According to DFT (r2SCAN), niobium at the coincidence-lattice interface of molybdenum (110) with the aluminum-terminated (0001) face of α-phase Al₂O₃ (ground-state solute site, one solute per 0.77 nm² of interface, lattice-matched at 11:4 surface cells with a 7.1° twist, Al₂O₃ strained by 2.4% and -3.9%) (remark: an idealized interface, with no sites tried inside the Al2O3) has a closest Nb-O separation at the solute atom of 2.02 Å, a closest Nb-Mo separation at the solute atom of 2.67 Å, a Bader partial charge of the Nb impurity atom of 1.45 e and a Nb solute Voronoi volume of 13.8 Å^3.